Computed values

* bare Cu(111) versus methylated amorphous SiO₂ (a model of SiOCH), with 2.8 Si-CH₃ and 1.4 OH per nm², initial uptake of TaCl5 with no inhibitor, P_prec = 10 Pa: transition-state theory on rev-vdW-DF2//r2SCAN+rVV10 (no better than guessing on published processes) (remark: this method missed its lab check on sticking probabilities; first steps on ideal surfaces, not a film's selectivity; one patch of a glass that a learned potential made; the limits are for a further step that takes 1 s or no time; the slab may have a lower form; this approach missed its lab check on selectivity) lower bound on log10 of the ratio of uptake rates, Cu(111) to SiOCH, at 250 °C -2.8, lower bound on log10 of the ratio of uptake rates, Cu(111) to SiOCH, at 400 °C -4.8, lower bound on log10 of the ratio of uptake rates, Cu(111) to SiOCH, at 550 °C -6.1, upper limit of the log10 uptake-rate ratio Cu(111)/SiOCH at 250 °C 2.3, upper limit of the log10 uptake-rate ratio Cu(111)/SiOCH at 400 °C 2.7, upper limit of the log10 uptake-rate ratio Cu(111)/SiOCH at 550 °C 2.8